DFT results

* WCr2O8 (P-3m1), on the lattice of WMo2O8: r²SCAN+rVV10 (remark: doubtful) avg. NN distance rNN 1.688 Å, average Cr-site bond length (4 nearest neighbors) 1.687 Å
* cristobalite-type GeO2 (P4_12_12), +3% biaxial strain in the (110) plane, other dimensions held: DFT (r2SCAN) avg. NN distance rNN 1.744 Å, min. Ge–1NN distance 1.744 Å, maximum distance from Ge to its first-shell neighbors 1.747 Å
* Sc2GeSe (R-3m), +2.25% shear strain between [0001] and [1-100]: DFT (r2SCAN) avg. NN distance rNN 2.705 Å, min. Ge–1NN distance 2.684 Å, maximum distance from Ge to its first-shell neighbors 2.712 Å
* CdHgZn2Se4 (Cm), +2% uniaxial strain along [100], other dimensions held: hybrid DFT (HSE06) avg. NN distance rNN 2.536 Å, min. Cd–1NN distance 2.649 Å, maximum distance from Cd to its first-shell neighbors 2.662 Å
* PuCl3 (P6_3/m), +4.5% biaxial strain in the (0001) plane, other dimensions held: DFT (PBEsol) avg. NN distance rNN 2.848 Å, min. Pu–1NN distance 2.848 Å, maximum distance from Pu to its first-shell neighbors 2.999 Å
* Pt2NiCuAl2 (R3m), +2.25% shear strain between [1-100] and [11-20]: DFT (r2SCAN) avg. NN distance rNN 2.471 Å, min. Al–1NN distance 2.454 Å, maximum distance from Al to its first-shell neighbors 2.544 Å
* ZnAs2 (I4_122), on the lattice of CdAs2: DFT (r2SCAN) avg. NN distance rNN 2.549 Å, average Zn-site bond length (4 nearest neighbors) 2.722 Å
* BaMgAl3 (I-4m2), +2% uniaxial strain along [100], other dimensions held: DFT (r2SCAN) avg. NN distance rNN 2.918 Å, min. Ba–1NN distance 3.562 Å, maximum distance from Ba to its first-shell neighbors 3.783 Å